Simulation summary

Formula  Symmetry  System  Theory  Remark  Result
Fe7 Pt1  Cmmm  -  PW91  -  calculated band gap 0.00 eV
calcite-type AlBO3  -  -  DFT-PBE  -  lowest ω_opt(Γ) (< 0 if imaginary) 304.6 cm⁻¹; direction-averaged optical dielectric constant 3.215; long-wavelength refractive index n_∞ averaged over polarisation directions 1.793; optical anisotropy Δn (n_e − n_o) -0.085
ordered Ga0.75Al0.25N  P-43m  uniaxially strained by +1% along [111]  DFT-PBEsol  without LO-TO splitting  ω_max(Γ) 688 cm⁻¹
InAl2P2As  Imm2  -  DFT (r2SCAN)  -  calculated minimum direct energy gap 1.856 eV
Bi1 La2 O6 Sc1  Fm-3m  -  MACE-MPA-0 (machine-learned potential)  without LO-TO splitting  ω_max(Γ) 746 cm⁻¹
defect chalcopyrite HgGa2S4  I-4  (001) plane strained biaxially by +1%  DFT-PBEsol  without LO-TO splitting  ω_max(Γ) 355 cm⁻¹
As1 Li1 O5 V1  Pnma  uniaxially strained by +1.5% along [100]  PBE+U  -  net spin moment 0.12 μB/atom
As2 Ge1 K2  Ibam  (001) plane strained biaxially by +1%  DFT-PBEsol  -  hole conductivity effective mass (directional harmonic mean) 0.948 m0; E_strained − E_unstrained 0.612 meV/atom; average in-plane stress (tensile positive) 0.486 GPa
CuAl2O4 spinel  -  -  DFT-PBEsol  -  density of states within about 0.4 eV of the Fermi energy 0.484 states/eV per atom; electron spin polarization in an energy window around E_F -70.40 %; G_H 50.33 GPa; isotropic Young's modulus in the Voigt–Reuss–Hill (VRH) scheme 139.2 GPa; elastic stiffness constant C11 232.2 GPa; elastic stiffness constant C12 182.2 GPa
Cu2InScO4  P-31m  +3% uniaxial strain along [0001], other dimensions held  CHGNet 0.3.0+D3(BJ) (machine-learned potential)  -  E_strained − E_unstrained 10.37 meV/atom; applied uniaxial stress (σ > 0 for tension) 8.201 GPa
Co1 Ge1 Ni1 Si1  P21  uniaxially strained by +1.2% along [010]  DFT-PBE  -  largest Co–ligand distance in the first coordination shell 2.883 angstrom; average Poisson strain -0.387 %
YFe2CoH6  Amm2  -  DFT-PBEsol  doubtful: it includes the strain energy of another functional's geometry  heat of formation -0.17 eV per atom